Task: estimate the r2SCAN+U result for orthorhombic vanadium dioxide (space group Pmn21).
Answer: formation energy -2.46 eV/atom
When VO2 (alpha, monoclinic, P21/c) is measured, the formation enthalpy is -717.6 kJ/mol (298 K).